Simulation summary

DFT-LDA gives tetragonal ZrSiTe (No. 129) a lowest zone-centre optic mode frequency (negative when imaginary) of 88.66 1/cm.
r2SCAN meta-GGA gives Te-I a lowest zone-centre optic mode frequency (negative when imaginary) of 83.87 1/cm.
r2SCAN meta-GGA gives hcp Hf (P63/mmc) a lowest zone-centre optic mode frequency (negative when imaginary) of 87.91 1/cm.
SevenNet-0 (machine-learned potential) gives monoclinic Al₂Ga₃BN₆ (No. 8) a lowest zone-centre optic mode frequency (negative when imaginary) of -180.3 1/cm.
PET-MAD-S 1.6 (machine-learned potential) predicts that monoclinic Mo₇W (No. 10) has a lowest zone-centre optic mode frequency (negative when imaginary) of 91.04 1/cm.
DFT (PBEsol) predicts that cubic GaAl₃As₄ (No. 215) (-0.75% isotropic strain within the (111) plane) has a lowest zone-centre optic mode frequency (negative when imaginary) of 77.10 1/cm.
DFT (PBEsol) predicts that a sheet of WPI (on the lattice of WPBr) has a lowest zone-centre optic mode frequency (negative when imaginary) of 121.6 1/cm.
PET-OMat-S (machine-learned potential) gives orthorhombic MoNb₂Ta₂C₅ (No. 44) a lowest zone-centre optic mode frequency (negative when imaginary) of 63.92 1/cm.
DFT (PBEsol) gives hexagonal Co₂Mo (No. 194) a lowest zone-centre optic mode frequency (negative when imaginary) of 71.89 1/cm.
DFT (PBE) predicts that tetragonal ZrHfO₄ (No. 115) (uniaxial strain ∥ [110]: -1.6%) has a lowest zone-centre optic mode frequency (negative when imaginary) of 65.64 1/cm, an average high-frequency dielectric constant of 5.250 and an orientationally averaged refractive index in the long-wavelength limit of 2.291.
DFT (PBEsol) predicts that Li2TaNbO6 (R-3) (-3.6% uniaxial strain along [0001], other dimensions held) has a lowest zone-centre optic mode frequency (negative when imaginary) of -98.32 1/cm, an average high-frequency dielectric constant of 5.899, an orientationally averaged refractive index in the long-wavelength limit of 2.429 and an extraordinary minus ordinary refractive index of 0.062.
PBE+D3(BJ) gives WMoSe4 (P-6m2) (-1.2% biaxial strain in the (0001) plane) a lowest zone-centre optic mode frequency (negative when imaginary) of 29.47 1/cm.
r2SCAN+D3(BJ) predicts that monoclinic Sn₂BiKO₆ (No. 12) has a lowest zone-centre optic mode frequency (negative when imaginary) of -60.87 1/cm.
MACE-MPA-0 (machine-learned potential) gives Ba3Ti2SnO9 (Cmmm) a lowest zone-centre optic mode frequency (negative when imaginary) of -267.4 1/cm.
PET-MAD-S 1.6 (machine-learned potential) gives rhombohedral SnCSi₆ (No. 160) a lowest zone-centre optic mode frequency (negative when imaginary) of 120.2 1/cm.
PET-OMat-S (machine-learned potential) gives orthorhombic TaSi₂CGe₂ (No. 44) a lowest zone-centre optic mode frequency (negative when imaginary) of 41.91 1/cm.